Simulation summary

TiC in Fm-3m, F trapped at a vacancy of Ti by PBEsol on rescaled r2SCAN geometries (remark: not checked against measurements; the lone vacancy reconstructs, with host C displaced off the lattice sites) -> log₁₀(N_vac/N_host) for a trapped F fraction of 0.5 at T = 100 °C -47.1, log₁₀(N_vac/N_host) for a trapped F fraction of 0.5 at T = 400 °C -26.0, log₁₀(N_vac/N_host) for a trapped F fraction of 0.5 at T = 800 °C -16.2